the reaction AlI* → Al* + I* on Al/Co-terminated CoAl(110) precovered with 5.5 P per nm², 0.91 nm² cell / r²SCAN+rVV10//rev-vdW-DF2 (remark: the same calculation in rev-vdW-DF2 missed its lab check on clean surfaces' barriers; the slab's lower magnetic state isn't used; the clean surface's value is doubtful) / ΔΔE_TS (covered − clean, each vs. gas phase) 0.85 eV